DFT results

According to r2SCAN+SOC, Hg replacing Al in monoclinic AlGa₅As₂Sb₄ (space group #6) (1 out of 4) (remark: doubtful: it includes the strain energy of another functional's geometry) has a substitution energy of 1.14 eV.
At the r²SCAN level, Ni replacing Rh in hexagonal Rh₃La₇ (space group #186) (1 out of 12) shows a largest spin moment on one atom of 0.133 μB.
According to HSE, the (100) surface of Ca2ZrO4 (space group Pbam) (11.4 Å film) has an ionization energy of 6.63 eV.
At the HSE level, As replacing Si (site 2 of 4) in monoclinic Ni₃TiSi₈ (space group #12) (1 out of 24) shows a density of states within about 0.4 eV of the Fermi level of 0.291 states/eV per atom.
According to r2SCAN+D3(BJ), Ta replacing Zr in trigonal ZrSrTeO₆ (space group #149) (1 out of 6) (remark: doubtful: the moment doesn't fit the electron count, so bands are partly filled on this k-mesh) has a computed widest gap near the Fermi level of 3.063 eV and a computed gap between filled and empty levels of 0.000 eV.
At the r²SCAN level, monoclinic WRb₂F₄Cl₂(010) surface (space group #12) (film 9.2 angstroms in thickness) shows an electron affinity of 2.80 eV.
According to TM, Hf replacing Nb in monoclinic NbLiO₃ (space group #6) (1 out of 6) has a net spin moment of the cell of 1 μB and a largest spin moment on one atom of 0.606 μB.
According to PBEsol+SOC, P replacing Si in stishovite (SiO₂) (space group #136) (1 out of 8) (remark: doubtful) has a net spin moment of the cell of 0.500 μB, a largest spin moment on one atom of 0.176 μB and a largest orbital moment on one atom, in size of 0.000 μB.
According to v2-sregTM, D019 YMg₃ (space group #194) has a density of states within about 0.4 eV of the Fermi level of 0.756 states/eV per atom.
According to r²SCAN, the (001) surface of Y4CTe2 (space group C2/m) (7.3 Å film) has a mean distance to the nearest neighbour of 2.619 Å, a distance between the film's outermost nuclei of 4.760 Å and a shortest distance between two atoms of 2.337 Å.
At the PBEsol+DMFT level, the (100) surface of WCo2Ni (space group I-4m2) (3.5 Å film) shows a computed band gap of 0.00 eV.
At the GGA-PBEsol level, rhombohedral Fe₆MgGe₄(0001) surface (space group #166) (film 6.5 angstroms in thickness) shows a largest spin moment on one atom of 1.874 μB.